Computed values

compound & system & functional & result \\
\hline
(100) 180° DW in polar Pca21-phase Hf$_{0.5}$Zr$_{0.5}$O$_2$ & with the tetragonal pattern kept and the polar layers in register, cations ordered in planes that alternate along b & r2SCAN+rVV10 & mean bond distance around Hf atoms in the domain interior 2.144 Å; mean bond distance around Zr atoms in the domain interior 2.160 Å; l$_{av}$(Hf), domain wall 2.140 Å; l$_{av}$(Zr), domain wall 2.155 Å; average Zr bond length in the activated state for wall propagation 2.152 Å; average Hf bond length in the activated state for wall propagation 2.163 Å \\
(010) 180° DW in polar Pca21-phase HfO$_2$ & with the tetragonal pattern reversed and the polar layers in register, which is locally Pbca, strained across the polar axis by 0% along a and +3% along b & r2SCAN+rVV10 & mean bond distance around Hf atoms in the domain interior 2.157 Å; l$_{av}$(Hf), domain wall 2.155 Å; average Hf bond length in the activated state for wall propagation 2.147 Å \\